DFT results

ωB97M-V/SMD//B3LYP-D4 with no outer waters predicts that [Ce(C4H5NO4)(H2O)6]⁺ in aqueous solution (tricapped trigonal prismatic, doublet, ligand bound by 1 amine N and 2 carboxyl O; ligand, in any protonation state: L-aspartate) has a minimum Wiberg bond order between Ce and a carboxyl O of the ligand of 0.42, a maximum bond order (Wiberg) between Ce and a coordinated carboxyl O of 0.46, a Ce–ligand Wiberg bond order (amine N donor) of 0.34, a Ce–Ow Wiberg bond index (min) of 0.24 and a Ce–H₂O Wiberg bond order (highest value) of 0.28.